When ordered Ga0.75Al0.25Se0.5S0.5 (P3m1) is calculated with evGW@r²SCAN, the calculated largest energy gap near the Fermi level is 2.342 eV and the calculated energy gap between occupied and unoccupied states is 2.342 eV.
We ran PBEsol+D3 on a neutral Zn vacancy (site 2 of 2) in Mg3HgZn2Te6 (P3m1) (36-atom cell) (remark: doubtful: the moment doesn't fit the electron count, so bands are partly filled on this k-mesh) and found that its calculated largest energy gap near the Fermi level is 0.684 eV and its calculated energy gap between occupied and unoccupied states is 0.000 eV.